Calculated properties

When a shorted capacitor of wurtzite Zn0.67Mg0.33O (0001) between Ta-ended TaC(111) electrodes (8 cation planes thick, ordered alloy with zigzag chains of the rarer cation, rock-salt TaC strained to fit the film, single domain, at the interface that the polarization points away from) is calculated with r2SCAN+rVV10 (remark: not checked against measurements; an interface reacted), the d(outermost film cations–first electrode plane) is 2.49 Å, the rumpling of the electrode's first atomic plane is 0.14 Å, the net Bader charge on the half of the electrode adjacent to the interface is 7.54 e/nm², the avg. Bader charge, outermost film O is -1.37 e and the signed distance from the film's outermost cation plane to its outermost oxygen atom (outward positive) is 1.69 Å.
We ran r2SCAN+rVV10 on a shorted metal-insulator-metal capacitor with RuAl(110) electrodes and a wurtzite ZnO(0001) dielectric (8 cation planes thick, CsCl-type RuAl strained to fit the film, abrupt single-domain model, at the interface that the polarization points away from) (remark: not checked against measurements; the electrode is strained by up to 6.2%; an electrode reconstructed) and found that its d(outermost film cations–first electrode plane) is 2.79 Å, its rumpling of the electrode's first atomic plane is 1.18 Å, its net Bader charge on the half of the electrode adjacent to the interface is 6.03 e/nm², its avg. Bader charge, outermost film O is -1.39 e and its signed distance from the film's outermost cation plane to its outermost oxygen atom (outward positive) is 0.69 Å.
When a wurtzite Al$_{0.67}$Sc$_{0.33}$N(0001) film sandwiched between Ti-terminated TiN(111) electrodes under short-circuit conditions (8 cation planes thick, ordered alloy with zigzag chains of the rarer cation, rock-salt TiN strained to fit the film, single domain, with Ga in place of all the outermost cations at its top interface, polarized away from the top interface, at the interface that the polarization points toward) is calculated with r2SCAN+rVV10 (remark: not checked against measurements; the electrode is strained by up to 5.6%; an interface reacted), the d(outermost film cations–first electrode plane) is 2.62 Å, the rumpling of the electrode's first atomic plane is 0.20 Å, the net Bader charge on the half of the electrode adjacent to the interface is -0.18 e/nm², the avg. Bader charge, outermost film N is -2.24 e and the signed distance from the film's outermost cation plane to its outermost nitrogen atom (outward positive) is -0.55 Å.
We ran r2SCAN+rVV10 on (111)-oriented polar orthorhombic Hf$_{0.5}$Zr$_{0.5}$O$_2$ (space group Pca2_1) between short-circuited (0001)-oriented ruthenium electrodes (6 cation planes thick, ordered alloy, hcp Ru strained to fit the film, single domain, polarization counted from cubic fluorite, with Ga in place of all the outermost cations and 1/2 O removed for each outermost cation at its top interface, polarized away from the top interface, at the interface that the polarization points toward) (remark: not checked against measurements) and found that its d(outermost film cations–first electrode plane) is 2.82 Å, its rumpling of the electrode's first atomic plane is 0.15 Å, its net Bader charge on the half of the electrode adjacent to the interface is -0.65 e/nm², its avg. Bader charge, outermost film O is -1.27 e and its signed distance from the film's outermost cation plane to its outermost oxygen atom (outward positive) is 0.81 Å.
When (111)-oriented polar orthorhombic Hf$_{0.5}$Zr$_{0.5}$O$_2$ (space group Pca2_1) between short-circuited (0001)-oriented rhenium electrodes (6 cation planes thick, ordered alloy, hcp Re strained to fit the film, abrupt single-domain model, polarization counted from cubic fluorite, at the interface that the polarization points away from) is calculated with r2SCAN+rVV10 (remark: not checked against measurements), the d(outermost film cations–first electrode plane) is 2.96 Å, the rumpling of the electrode's first atomic plane is 0.22 Å, the net Bader charge on the half of the electrode adjacent to the interface is 1.58 e/nm², the avg. Bader charge, outermost film O is -1.26 e and the signed distance from the film's outermost cation plane to its outermost oxygen atom (outward positive) is 0.96 Å.
When a short-circuited IrO$_2$(100)/Hf$_{0.5}$Zr$_{0.5}$O$_2$(001)/IrO$_2$(100) capacitor with a polar Pca2_1 film and O-terminated electrodes (8 cation planes thick, ordered alloy, rutile IrO2 strained to fit the film, abrupt single-domain model, polarization counted from cubic fluorite, with 1 O added for each outermost cation at its top interface, polarized toward the top interface, at the interface that the polarization points toward) is calculated with r2SCAN+rVV10 (remark: not checked against measurements; the film reconstructed here), the d(outermost film cations–first electrode plane) is 2.34 Å, the rumpling of the electrode's first atomic plane is 0.41 Å, the net Bader charge on the half of the electrode adjacent to the interface is 1.41 e/nm², the avg. Bader charge, outermost film O is -0.97 e and the signed distance from the film's outermost cation plane to its outermost oxygen atom (outward positive) is 1.90 Å.